HSE06 hybrid DFT gives Co<sub>4</sub>CaSrGe<sub>4</sub> (space group No. 65) (remark: without LO-TO splitting) a top optical phonon of 309 cm-1.